Simulation summary

According to HISS, a threefold-coordinated As with a dangling bond, bonded to one As, one Ga and one In, near the interface of Al2O3 on the As-terminated In0.5Ga0.5As(001) surface (interface 1 (Al2O3 on the upper As-terminated In0.5Ga0.5As(001) face), 0.9 Å into the In0.5Ga0.5As) (remark: one site in one model; one charge is only metastable; the carrier is trapped on other atoms nearby; the same calculation in HSE06 failed its lab check on Si and SiC) has an Et − Ev (+1/0), In0.5Ga0.5As of -0.26 eV.